Simulation summary

Q: What does HSE06 give for RbAgTe [P-6m2]?
A: The E_f is -0.77 eV per atom.

Q: What does HISS+SOC give for trigonal ordered Sn₀.₄₃₇₅Ge₀.₅₆₂₅ [P3m1, No. 156]?
A: The calculated electronic band gap is 0.00 eV.

Task: estimate the PBEsol result for hexagonal Se₂SnTa [P6̄m2, No. 187].
Answer: average volume per atom 22.9 A^3/atom

Task: estimate the PET-OMAD-S (machine-learned potential) result for monoclinic Ag₂La₂O₅ [C2/m, No. 12] (remark: without LO-TO splitting).
Answer: ω_max(Γ) 517 1/cm

Q: What does WC give for cubic InNb₆Sn [Pm3̄, No. 200] (+2% uniaxial deformation along [001])?
A: The calculated electronic band gap is 0.00 eV.

Task: estimate the PET-MAD-S 1.6 (machine-learned potential) result for Mg2HfO4 [Pbam].
Answer: lattice thermal conductivity at 300 K, averaged over x, y and z 5.064 W/mK and isotopically pure lattice thermal conductivity κ_pure at 300 K, averaged over x, y and z 5.099 W/mK

Q: What does PET-OMAD-S (machine-learned potential) give for trigonal Cd₃HgS₃Te [P3m1, No. 156]?
A: The B_0 is 53 GPa.

Q: What does PBE0+SOC give for Be2Zn3S4Se [I-4m2]?
A: The calculated minimum direct band gap is 4.502 eV.